Calculated properties

a-SiO$_{2}$ with an OH site density of 4.1 sites/nm², reaction O-H* + Ru(EtCp)2 → O-Ru(EtCp)* + EtCpH (Ru(EtCp)2 = bis(ethylcyclopentadienyl)ruthenium) at a full inhibitor layer of hexamethyldisilazane (bound by SiMe3(NHSiMe3) + H* → SiC3H9* + SiC3H11N; 2.8 per nm²), less one molecule per cell,, 1.45 nm² of surface per supercell
functional: r2SCAN+rVV10
remark: one patch of a glass that a learned potential made; the slab has a lower form
q$_{B}$(reacting O, TS) from Bader charge analysis: -1.44 e
q$_{B}$(reacting H, TS) from Bader charge analysis: 0.43 e
q$_{B}$(reacting Ru, TS) from Bader charge analysis: 0.81 e
q$_{B}$(reacting C, TS) from Bader charge analysis: -0.18 e